Computed values

Q: What does DFT (PBE) give for the (11-20) surface of In3Ga2As3Sb2 [R3m] (8.8 Å film)?
A: The average distance from each atom to its closest neighbor is 2.612 Å, the slab thickness between the outermost nuclei is 7.889 Å and the minimum distance between any two atoms is 2.460 Å.

Task: estimate the DFT (PBEsol) result for a K_Ba center in Ba2LaCu3O6 [#123] (1 in every 4 substituted).
Answer: energy of substitution 3.26 eV

Q: What does r2SCAN meta-GGA give for niccolite (nickel arsenide)?
A: The DOS within ~0.4 eV of EF is 0.511 states/eV per atom.

Q: What does RPBE give for rock-salt NbC [Fm-3m]?
A: The DOS within ~0.2 eV of EF is 0.360 states/eV per atom and the average Fermi velocity is 8.220 10⁵ m/s.

Task: estimate the HSE06@PBE result for the (100) surface of NaLiGa2Te4 [I-4] (10.1 Å film).
Answer: VBM depth below vacuum 5.72 eV

Task: estimate the optB88-vdW result for a Ta_Ti center in TiSi2-type titanium digermanide (with 8.33% tantalum).
Answer: DOS within ~0.4 eV of EF 0.380 states/eV per atom

Q: What does LDA (VWN) give for B2 BeCo?
A: The DOS within ~0.2 eV of EF is 0.949 states/eV per atom, the average Fermi velocity is 3.546 10⁵ m/s, the spin polarisation of the electronic states near the Fermi level is -45.61 % and the largest local magnetic moment (spin contribution) is 0.393 μ_B.

Q: What does DFT (PBEsol) give for the rhombohedral bismuth (11-20) surface (film 9.2 angstroms in thickness)?
A: The WF is 3.89 eV.
When Bi (R-3m) is measured, the work function is 4.25 eV (photoelectric).

Q: What does DFT (PBEsol) give for a vanadium-for-tin substitution in cubic perovskite barium stannate (with 14.3% vanadium)?
A: The unit-cell parameter a is 4.099 Å, the average distance from the impurity site to the 6 nearest atoms is 1.961 Å and the atomic volume change ΔΩ/Ω0 is -1.899 %.

Task: estimate the HSE06 hybrid DFT result for Sc3InN4 [#47].
Answer: theoretical largest gap near EF 1.618 eV and theoretical highest occupied to lowest unoccupied eigenvalue gap 1.618 eV

Q: What does DFT (PBEsol) give for the lanthanum yttrium oxide (010) surface [#12] (film 5.7 angstroms in thickness)?
A: The VBM depth below vacuum is 3.86 eV.

Q: What does DFT-LDA give for a Va_Sb[0] center (site 3 of 3) in Ga2Al2AsSb3 [#6] (32-atom host supercell, chemical potentials taken from the elemental phases)?
A: The formation energy is 2.61 eV.